DFT results

With r2SCAN on r2SCAN+rVV10 geometries, we obtain for a freestanding Hf₀.₅Zr₀.₅O₂ membrane with (111) faces and 6 cation layers, derived from the monoclinic P21/c polymorph (Hf and Zr in alternate planes, bare, doped with 1 Ti for Hf per 49 Å² cell, dopants in the second cation layer) (remark: the same calculation in r2SCAN+rVV10 missed its lab check) an E_seg (vs. middle of the film, negative = favorable) of -0.165 eV per Ti.